1. NaSe2 (disodium tetraselenide) (I-42d): r²SCAN+rVV10 mean electron effective mass 1.90 m_e
2. Sr2InTeO6 (P21/c): r2SCAN meta-GGA field gradient Vzz (Sr) -4.61 ×10²¹ V/m², field gradient's asymmetry (Sr) 0.40, quadrupole coupling size (Sr) 34.0 MHz, highest NQR line (Sr) 5.60 MHz, field gradient Vzz (In) 1.06 ×10²¹ V/m², field gradient's asymmetry (In) 0.33
3. Sc3ZnGa3Ge2 (P-62m): r2SCAN meta-GGA quadrupole coupling size (Zn) 5.62 MHz, highest NQR line (Zn) 1.69 MHz, field gradient Vzz (Ga) -3.00 ×10²¹ V/m², field gradient's asymmetry (Ga) 0.34, quadrupole coupling size (Ga) 12.4 MHz, highest NQR line (Ga) 6.32 MHz
4. Sr2MnPt4Sn3 (P-4m2): r2SCAN meta-GGA log moment slope with log volume 0.31, hydrostatic bulk modulus 94.6 GPa
5. MoMn3Ga2C2 (P3m1): r2SCAN meta-GGA electrons per atom (filled shells, Mo 4d) 5.2, band centre from the Fermi level (filled shells, Mo 4d) -3.68 eV, electrons per atom (filled shells, Mn 3d) 5.6, band centre from the Fermi level (filled shells, Mn 3d) -3.05 eV, electrons per atom (filled shells, Ga 4s) 1.2, band centre from the Fermi level (filled shells, Ga 4s) -6.98 eV
6. Pd2ZrIn (Fm-3m): r2SCAN meta-GGA nearest neighbours (Pd–In) 2.85 Å, nearest neighbours (Pd–Zr) 2.85 Å
7. EuYNi2Ge4 (Amm2): r2SCAN meta-GGA volume 18.1 Å³/atom
8. RhSeBr (C2/m): r²SCAN+rVV10 hole mass (at 2° from [10−1]) 0.83 m_e, hole mass (along b) 1.7 m_e, hole mass (at 22° from the normal to the ab plane) 2.3 m_e